Calculations on a bilayer of GaSe-type Ga2SeTe (Se-Ga-Ga-Te from the bottom) on ZrSe2 with its upper layer shifted 5/12 of the cell's long diagonal from AbC CaaC stacking (labels start at the bottom plane, anions in upper case, common lattice imposed by strain, AbC AbbA falls at 1/3) with r²SCAN+rVV10 (remark: not checked against measurements) yield an energy relative to AbC AbbA stacking of 12.14 meV per unit cell, an interlayer gap Δz between the interfacial atomic planes of 3.215 Å and an electrostatic potential offset between vacuum plateaus (top minus bottom) of 389.4 mV.